Simulation summary

HSE03 gives Te substituting for Se (4-fold site) in Co4GaSe8 (space group I-4m2) (1 in 16) an electronic DOS in a window of about ±0.4 eV centered on the Fermi energy of 0.316 states/eV per atom.
DFT-PBEsol predicts that the neutral N interstitial in hexagonal CaNi3Si2 (space group No. 191) (36-atom cell, from the pure elements) has a defect formation energy of 0.1 eV.
DFT (r2SCAN) predicts that a neutral Ge vacancy (site 3 of 4) in trigonal Sn7Ge4Si (space group No. 156) (36-atom cell) has an electronic DOS in a window of about ±0.4 eV centered on the Fermi energy of 0.220 states/eV per atom.
hybrid DFT (HSE06) predicts that rhombohedral CaMgAu4In2(11-20) surface (space group No. 166) (7.1 Å film) (remark: doubtful: it includes the strain energy of another functional's geometry) has an E_surf of 0.7 J/m².